crystal, case, functional, mean bond length from As to the ligand's O [Å], mean bond length from As to oxo [Å], mean bond length from As to hydroxide [Å], number of hydrogen bonds donated to the outer waters, number of hydrogen bonds accepted from the outer waters
[AsO2(HO2)(OH)]⁻(aq), "tetrahedral, singlet, ligand bound by 1 O, protonated at O; ligand, in any protonation state: peroxide", B3LYP-D4/C-PCM with 12 explicit outer waters, 1.822, 1.663, 1.748, 2, 6